{"compound": "RhTc2O6", "space_group": "P-31m", "system": "(10-10) surface", "method": "r²SCAN", "vacuum work function [eV]": 5.54}
{"compound": "Al8Ga2As5P5", "space_group": "C2, monoclinic", "system": "silicon dopant on a phosphorus site (SiP)", "method": "the study of a defect (r²SCAN, along one configuration coordinate)", "HR factor of the defect": 2.9, "room-temperature linewidth of the acceptor emission band [eV]": 0.20}
{"compound": "Ga3Pt4Ge4", "space_group": "P6_3/mmc, hexagonal", "method": "r²SCAN", "volume [Å^3/atom]": 17.6}
{"compound": "Bi6CaS9", "space_group": "P-31m, trigonal", "system": "(0001) slab", "method": "r²SCAN", "remark": "on (0001), nearest to Bi", "DFT-r2SCAN energy of side-by-side CO2 dissociation products [eV]": 0.72}
{"compound": "Ca2GeSiN4", "space_group": "I-4, tetragonal", "method": "r²SCAN+rVV10", "enthalpy of formation [eV atom⁻¹]": -1.18}
{"compound": "TaTi3N4", "space_group": "Pm-3m, cubic", "method": "r²SCAN", "enthalpy of formation [eV atom⁻¹]": -1.73}
{"compound": "TlRbF4", "space_group": "Pbcm, orthorhombic", "method": "r²SCAN", "energy gain upon hole self-trapping [eV]": 1.46, "ε_STH − ε_VBM [eV]": 4.28}
{"compound": "Mn8Si2B3", "space_group": "Pmmn, orthorhombic", "method": "r²SCAN", "volumetric mass density [g/cm^3]": 6.23, "formation energy with respect to competing phases [meV atom⁻¹]": 65, "cohesion energy [eV atom⁻¹]": 4.45, "density of states at the Fermi level [per eV per atom]": 0.37}
{"compound": "Ga2CuSi4O12", "space_group": "C2, monoclinic", "method": "r²SCAN+U+rVV10", "sliding energy barrier [meV Å⁻²]": 3.74, "barrier height for layer gliding (at the higher-barrier gap where there are two) [meV Å⁻²]": 3.74}
{"compound": "beta-MgMoO4", "space_group": "C2/m", "method": "r²SCAN+U", "magnetic moment [μB per atom]": 0.00}
{"compound": "ordered ScAs0.5P0.5", "space_group": "R-3m, rhombohedral", "system": "(10-14) slab, slab: large", "method": "the study of adsorption in BEEF-vdW (on RPBE's structures)", "BEEF-vdW ensemble uncertainty in the O adsorption energy [eV]": 0.25}
{"compound": "Nb5Si3", "space_group": "I4/mcm", "method": "r²SCAN", "bulk modulus B_0 [GPa]": 201}
{"compound": "KSbS2", "space_group": "P1", "method": "r²SCAN", "bulk modulus B_0 [GPa]": 9}
{"compound": "LuCo", "space_group": "Pm-3m", "method": "r²SCAN", "bulk modulus B_0 [GPa]": 89}
{"compound": "PbSiTeO6", "space_group": "P312, trigonal", "method": "r²SCAN", "enthalpy of formation [eV atom⁻¹]": -1.77}
{"compound": "monoclinic Mo3Eu2O12", "method": "r²SCAN+U", "bulk modulus B_0 [GPa]": 72}